DFT (r2SCAN) gives alpha-MgH2 [P42/mnm, #136] (at 3 GPa) a bulk modulus of 65 GPa. In experiments on MgH2 (TiO2 type, P42/mnm) at ambient pressure, the bulk modulus is 45 GPa.

hybrid DFT (HSE06) gives In3Al3P2Sb4 [P3m1] a bulk modulus of 57 GPa.

SevenNet-l3i5 (machine-learned potential) gives Zn2TiGeO6 [R3] a bulk modulus of 178 GPa.

DFT (PBEsol) gives Co4Lu3YC4 [I-42m, #121] a bulk modulus of 157 GPa.

DFT (PBEsol) gives Ga3In3Y2N8 [P3m1, #156] a bulk modulus of 139 GPa.

HSE03 gives Ag2CuC3N3S3 [Cm, #8] a bulk modulus of 29 GPa.

DFT (PBEsol) predicts that SnTi2CGe2 [I-4m2] has a bulk modulus of 88 GPa.

MACE-MPA-0 (machine-learned potential) gives Sn2YZn [P4/mmm, #123] a bulk modulus of 60 GPa.